{"formula": "interfacial Y in the Cu(111)/Si₃N₄(0001) coincidence interface (beta polymorph of Si₃N₄)", "case": "site of lowest segregation energy, one solute atom per 0.50 nm², near-coincidence match of 9:1 surface cells, in-plane rotation 0°, misfit accommodated by straining Si₃N₄ -0.3% and -0.3%", "xc": "r2SCAN meta-GGA", "remark": "an idealized interface, with no sites tried inside the Si3N4", "shortest Y-N distance from the solute [Å]": 2.39, "shortest Y-Cu distance from the solute [Å]": 2.68, "shortest Y-Si distance from the solute [Å]": 2.94, "Bader charge of the Y solute [e]": 1.92, "Hirshfeld magnetic moment of the Y solute [μB]": 0.00, "Voronoi volume of the Y solute [Å³]": 15.8}